Calculated properties

We ran transition-state theory on HSE06-D3(BJ)//r2SCAN+rVV10 on the etch step H2O2(g) → H2O (near the surface, with no covalent bond to it) + O (on the site's own Si and its neighbour Si), with the surface's Si-Si (the named bond) parted (the first reaction of H2O2 near the Si-Si chain bond of (*Si)(*SiH)2SiF) on Si(110) with a single hydrogen atom chemisorbed on each first-layer silicon atom (lateral cell size: 1.25 nm²) (remark: r2SCAN+rVV10 missed its lab check on barriers; another bond may react more easily) and found that its log₁₀[r(1 Torr, 25 °C)/s⁻¹] for reaction from the gas phase (r per free site) is -11.7, its log₁₀[r(1 Torr, 250 °C)/s⁻¹] for reaction from the gas phase (r per free site) is -5.7, its log₁₀[r(1 Torr, 600 °C)/s⁻¹] for reaction from the gas phase (r per free site) is -2.3, its log₁₀[k(25 °C)/s⁻¹] for reaction from the adsorbed complex is -4.8 and its log₁₀[k(250 °C)/s⁻¹] for reaction from the adsorbed complex is 2.4.
When the reaction SiH(NMe2)3 → SiH(NMe2)2* + NMe2* (dissociative adsorption) on amorphous InGaZnO$_{4}$ with no terminating surface groups (computational cell spanning 1.16 nm^2) is calculated with r2SCAN+rVV10 (remark: one patch of a glass that a learned potential made; charges from the smooth valence density), the Bader charge on the reacting In atom in the transition state is 1.81 e, the Bader charge on the reacting O atom in the transition state is -1.45 e, the Bader charge on the reacting Si atom in the transition state is 2.95 e and the Bader charge on the reacting N atom in the transition state is -1.21 e.
When a Sn atom (bonded to 4 N) of intact adsorbed Sn(NMe2)4 on clean Ge(100)-p(2×2) with buckled dimers (coverage 0.78 × 10¹⁴ cm⁻²) is calculated with r2SCAN ΔSCF on r2SCAN+rVV10 geometries (remark: not checked against measurements; at best metastable, as a reacted form is lower; less sure, as electrons probably drifted into a level that the hole pulls down), the Sn 3d5/2 core-level shift vs. Sn bonded to 4 N in gas-phase tetrakis(dimethylamido)tin is -0.46 eV and the final-state (screening) part of the Sn 3d5/2 shift (relative to Sn bonded to 4 N in gaseous Sn(NMe2)4) is -2.73 eV.
When Mg on Si's site next to a vacancy of Si in 4H-SiC [P63mc] (on the quasi-cubic site of Si and the quasi-cubic site of Si, net spin 1 μB at charge -1 and 2 μB at charge -2, in a metastable form at charge -2) is calculated with r2SCAN (remark: the same atoms are lower as another defect; may be a broken-symmetry spin state; the spin is unsure; the pair isn't bound at some charges; one vibration describes it poorly; such values missed their lab check), the S$_{HR}$ in charge state -1, from the geometry of charge state -2 is 4.9, the effective phonon energy at charge -1, -1/-2 configuration coordinate is 59 meV, the S$_{HR}$ in charge state -2, from the geometry of charge state -1 is 13, the effective phonon energy at charge -2, -1/-2 configuration coordinate is 39 meV, the luminescence band width at 0 K for capture of an electron by the defect with charge -1 is 0.27 eV and the emission FWHM at 0 K for hole capture in charge state -2 is 0.25 eV.
When adsorbed Ir(acac)(CO)$_{2}$ → adsorbed Ir(CO)$_{2}$ + adsorbed acac on Ir(111) pre-covered by NH at 5.6 nm⁻² (1.61 nm² cell, acac: acetylacetonate) is calculated with rev-vdW-DF2 (remark: this method missed its lab check on clean surfaces' barriers; the layer has a lower arrangement that the search missed; the barrier may be far too high, as the path may not begin at the reactant's lowest pose; the layer rearranges into a higher form than its reference, and a lower one may exist; the search may have missed a lower arrangement of the layer; DFT didn't follow the whole path), the activation energy from the adsorbed reactant is 1.88 eV, the apparent activation energy relative to the gas-phase reactant is -0.52 eV and the TS energy shift, covered minus clean surface, gas-referenced is 1.31 eV.
When In-site Mg adjacent to In-site Si in bixbyite diindium trioxide [Ia$\bar{3}$, cubic] (charge +1, spin 1/2, on the In site with 6 O at a mean 2.18 Å and the In site with 6 O at a mean 2.19 Å, about C1 symmetry, nucleus: Si with 4 O at 1.66 to 1.70 Å, part of the defect, 2.81 Å from the atom with the most spin) is calculated with r2SCAN on HSE06 geometries (remark: a lower, rearranged state exists; the isotropic part lacks core polarization), the isotropic hyperfine constant a(²⁹Si) is 3.94 MHz and the ²⁹Si anisotropic hyperfine parameter b (with A∥ = a + 2b) is -0.41 MHz.
When a Zn atom (bonded to 3 O; to 4 O without the defect; 2.38 Å from the defect) at an O vacancy holding one H (charge +1; as H on metal; the missing O was bonded to 2 In and 1 Zn; nearest metals In at 2.1 Å, Zn at 2.5 Å, Zn at 2.6 Å, In at 2.7 Å and Zn at 3.2 Å) in amorphous mixed oxide of indium, gallium and zinc in the atomic proportions 2:1:2 is calculated with r2SCAN (remark: not checked against measurements; a learned potential made the glass; without the cell's charged background, about 0.2 eV higher per unit of positive charge; with the core hole its sign may differ), the Zn 1s binding energy shift without final-state effects, relative to the Zn average in the defect-free film is 0.32 eV and the Zn 1s binding energy shift without final-state effects, relative to the same atom in the absence of the defect is 0.39 eV.
We ran r2SCAN+rVV10 on one Sc atom on free-standing monolayer 1H-MoSe2 with O in place of one Se of the upper face (remark: not checked against measurements; a trap on the path costs more to leave; from below, a trap on the path costs more to leave) and found that its E$_{b}$(top→bottom) through the sheet, referenced to the landing site is 2.45 eV and its ΔE‡ for upward passage through the sheet, relative to the landing site on the lower face is 1.10 eV.
When a surface Si atom (bonded to 4 Ni and Si, and to O of the adsorbate; level with the adsorbate-free surface's top heavy atom) beside intact adsorbed SiMe3(OH) on pristine (010) facet of Pnma NiSi (smallest lattice constant b) (coverage 0.89 × 10¹⁴ cm⁻²) is calculated with r2SCAN+rVV10 (remark: the thin slab distorts; the surface is metastable, as it has a lower form), the shortest Si–Ni bond length is 2.24 angstrom, the length of the longest silicon–nickel bond is 2.40 angstrom, the bonded Si–Si distance is 2.45 angstrom and the surface–adsorbate Si–O bond length is 1.81 angstrom.
When the second transition state (TS2) in the mechanism by which H$_{3}$PO$_{4}$ cleaves the Al–As bond of Al(OH)$_{2}$(H$_{2}$O)-AsH$_{2}$ (a cluster representing AlAs) in water (3 further explicit waters, etchant at 1 mol/L, a path on which the metal first binds the new group; at this point: 2 H transfers) is calculated with B3LYP-D4/C-PCM, the interatomic distance r(Al-As) for the bond to the departing group is 2.553 angstrom and the absolute value of the imaginary frequency is 766 cm^-1.
When an O atom (bonded to 1 In, 2 Ga and 1 Zn at 1.89 to 2.35 Å) in amorphous mixed oxide of indium, gallium and zinc in the atomic proportions 1:2:1 (defect-free, melt-quenched sample 8) is calculated with r2SCAN (remark: such values missed their lab check; a learned potential made the glass), the ¹⁷O NMR quadrupolar coupling parameter C_Q is 3.38 MHz and the EFG asymmetry parameter η is 0.53.
We ran rev-vdW-DF2 on the bond scission of adsorbed SiF$_{3}$N(CH$_{3}$)$_{2}$ that gives N(CH$_{3}$)$_{2}$* and SiF$_{3}$* on the Si-terminated (110) surface of Mo$_{5}$Si$_{3}$ (remark: not checked against measurements) and found that its energy change of the surface reaction, each species adsorbed on its own is -1.09 eV.